DFT results

As$_{4}$In$_{5}$P (space group I-4m2), (100) surface, 4.3 Å thick by DFT-r2SCAN → mean nearest-neighbor separation 2.563 angstrom, geometric slab thickness excluding atomic radii 2.899 angstrom, minimum distance between any two atoms 2.484 angstrom
1T-SSeTi, sheet, 1 layer thick by rVV10 → calculated band gap 0.00 eV
BrCa$_{2}$Sb (space group P-6m2), (11-20) surface, 7.9 Å thick by AM05 → calculated band gap 1.43 eV
CN$_{2}$Ta$_{3}$ (space group R32), bismuth replacing tantalum, 1/12 substitution by r2SCAN+SOC (remark: doubtful: it includes the strain energy of another functional's geometry) → substitution energy E$_{sub}$ 6.45 eV
Al$_{3}$AsNP (space group P3m1) by PET-OMAD-S+D3(BJ) (machine-learned potential) (remark: without LO-TO splitting) → top zone-centre optical mode 680 cm⁻¹
K2Ba3Sr3 (space group R3m), (11-20) surface, 10.6 Å film by DFT-PBE → mean nearest-neighbor separation 4.209 angstrom, geometric slab thickness excluding atomic radii 7.622 angstrom, minimum distance between any two atoms 4.054 angstrom
KSrCO3F (space group P-6m2), (11-20) surface, 13.1 Å film by HSE06@PBE → E$_{vac}$ − E$_{CBM}$ 1.52 eV
NP$_{3}$W$_{2}$ (space group Cm) by DFT-PBEsol → VRH shear modulus G 93.25 GPa, Hill Young's modulus E$_{H}$ 241.5 GPa, highest Γ-point phonon frequency of the simulation cell 688.9 cm⁻¹, energy relative to the composition-weighted average of WN$_{2}$ and WP$_{2}$ in their P-6m2 forms 166.3 meV/atom, ν$_{H}$ 0.295, polycrystalline P-wave velocity 5.905 km/s
CoNi$_{3}$Si$_{2}$ (space group P2$_{1}$/m), (010) surface, 7.3 Å thick by DFT-PBE → density of states within about 0.2 eV of the Fermi energy 0.708 states/eV per atom
AlAs$_{2}$B (space group R3m), (11-20) surface, 5.6 Å thick by DFT-PBE → surface energy γ 0.66 J m⁻²
CoMoTi (space group Ima2), platinum replacing cobalt, 1/8 substitution by DFT-PBEsol → density of states within about 0.4 eV of the Fermi energy 1.058 states/eV per atom
Ge3N4 (space group I-43d), Bi substituting for Ge, 1 in 12 by DFT-PBE (remark: doubtful: the moment doesn't fit the electron count, so bands are partly filled on this k-mesh) → calculated ε(lowest unoccupied) − ε(highest occupied) 0.000 eV
HfPtS$_{2}$Te$_{2}$ (space group Pm), sheet, 2-layer stack by PBE+D3(BJ) (remark: doubtful) → E$_{vac}$ − E$_{F}$ 4.51 eV
wurtzite mercury telluride, (11-20) surface, 9.2 Å thick by SevenNet-0 (machine-learned potential) → surface energy γ 0.04 J m⁻²
rock-salt PbTe (space group Fm-3m), (001) surface, 19.7 Å film by DFT (LDA) → E$_{vac}$ − E$_{VBM}$ 5.03 eV; vs measured: PbTe (Fm-3m): ionisation energy = 5 eV (photoemission threshold)
CdS (space group P63/mmc), (10-10) surface, 13.2 Å film by DFT-r2SCAN → E$_{vac}$ − E$_{CBM}$ 5.02 eV; vs measured: CdS (P63mc): electron affinity = 4.5 eV (approximate value)
C$_{2}$HfSi (space group P3m1), (11-20) surface, 5.0 Å thick by WC → E$_{vac}$ − E$_{CBM}$ 3.27 eV
CdO$_{2}$Zn (space group P4/mmm) by r2SCAN+D4 (remark: doubtful: the gap is so narrow that the bands may be crossed or inverted) → calculated smallest valence-to-conduction band gap at the same k-point 1.914 eV
beta-mercury sulfide, (110) surface, 12.5 Å thick by DFT-PBEsol → surface energy γ 0.23 J m⁻²
Ti3NbC4 (space group Pm-3m) by DFT-r2SCAN → volume per atom 10.4 Å³ per atom
BiCa$_{4}$OSb (space group Cmcm) by SevenNet-0 (machine-learned potential) → volume per atom 26.6 Å³ per atom
AlN$_{2}$Sc (space group P4/mmm), (110) surface, 6.4 Å thick by DFT-PBE → surface energy γ 0.99 J m⁻²
AlNTi$_{2}$ (space group P6$_{3}$/mmc), boron replacing nitrogen, 1/8 substitution by DFT (LDA) → density of states within about 0.4 eV of the Fermi energy 0.436 states/eV per atom
F$_{2}$NaRb (space group P4/mmm) by DFT (LDA) → volume per atom 17.3 Å³ per atom
Mg2CdZnS2O2 (space group Pm) by DFT-PBEsol → calculated band gap 1.23 eV
Hf$_{3}$N$_{4}$O$_{6}$Zr$_{3}$ (space group Cm), carbon replacing nitrogen (site 4 of 4), 12.5% C-doped by DFT-r2SCAN → total spin moment m$_{s}$ of the cell 1 μ_B, largest local spin magnetic moment μ$_{spin}$ 0.317 μ_B
SSe$_{3}$Zn$_{4}$ (space group P-43m) by DFT-PBEsol → ⟨ε$_{∞}$⟩ 7.108, n$_{avg}$ (long-wavelength limit, mean over directions) 2.666, Δn (n$_{e}$ − n$_{o}$) 0.000
MgO (space group Fm-3m), (110) surface, 9.0 Å film by DFT-PBE → E$_{vac}$ − E$_{CBM}$ 2.64 eV; vs measured: MgO (Fm-3m): electron affinity = 1 eV
GaInN$_{2}$ (space group P3m1), (11-20) surface, 6.7 Å thick by vdW-DF2 → E$_{vac}$ − E$_{CBM}$ 4.85 eV
Sb$_{4}$Se$_{3}$Te$_{3}$ (space group C2/m), (010) surface, 8.3 Å thick by PBEsol+D3(BJ) → E$_{vac}$ − E$_{VBM}$ 4.92 eV
Ge2Si (space group Cmcm), (001) surface, 13.1 Å film, hydrogen-capped by DFT-PBE → γ (relative to bulk and molecular H$_{2}$) 0.238 J m⁻²
K$_{3}$O$_{8}$Ta (space group I-42m), neutral potassium monovacancy (4-fold site), supercell size: 24 atoms, reference: pure elements by SCAN (remark: doubtful: it includes the strain energy of another functional's geometry) → E$_{f}$ 4.73 eV